compound; space group; case; theory; compression modulus [GPa]
tetragonal ZrSe2 (zirconium diselenide); I41/amd, no. 141; -; r2SCAN+D3(BJ); 51
cubic PtNi3; Pm-3m, no. 221; on the lattice of MnNi3; GGA-PBEsol; 347